When splitting of CH2CO* into co-products CH2* and CO* on the (10-11) face of ruthenium is calculated with rev-vdW-DF2 (remark: this method missed its lab check; the saddle is mainly another motion than the bond's breaking), the activation energy (Ea) relative to the adsorbed reactant state is 0.89 eV and the TS energy vs. gas-phase reactant is -1.69 eV.